Computed values

r2SCAN run on tetragonal BaNi₆As₂ in P4/mmm finished: magnetic moment per atom = 0.22 Bohr magnetons per atom
r2SCAN+U run on FeAu3O6 in C2/m finished: magnetic moment per atom = 0.00 Bohr magnetons per atom
r2SCAN+U run on cubic perovskite LaCrO₃ finished: magnetic moment per atom = 0.00 Bohr magnetons per atom
r2SCAN run on monoclinic Ti₈S₃ in C2/m finished: magnetic moment per atom = 0.01 Bohr magnetons per atom